Formula & Case & Method & Remark & Result \\
\hline
reaction NH3* → NH2* + H* on Ru(0001) precovered with 1.3 dmbd per nm² & 1.59 nm² cell, dmbd: 2,3-dimethylbutadiene & harmonic transition-state theory on RPBE//rev-vdW-DF2 & - & log10(k$_1$/s⁻¹), forward step, T = 200 °C 1.1; log10(k$_1$/s⁻¹), forward step, T = 300 °C 3.1; log10(k$_1$/s⁻¹), forward step, T = 400 °C 4.6; log10 of the site-normalized backward rate constant in s⁻¹ at unit coverages, 300 °C 2.4 \\
the reaction MoO2(C2H5)Br* + H* → MoO2Br* + C2H6* on Mo(110) & - & harmonic transition-state theory on r²SCAN+rVV10//rev-vdW-DF2 & the same calculation in rev-vdW-DF2 missed its lab check on barriers; the saddle is only one stage's, and another may be higher; DFT didn't follow the whole path & log10 of the forward rate coefficient in s⁻¹ per surface site at 200 °C, for unit coverages of the reactants -3.0; log10 of the forward rate coefficient in s⁻¹ per surface site at 300 °C, for unit coverages of the reactants -0.1; log10 of the forward rate coefficient in s⁻¹ per surface site at 400 °C, for unit coverages of the reactants 1.9; log10 of the site-normalized backward rate constant in s⁻¹ at unit coverages, 300 °C 4.4 \\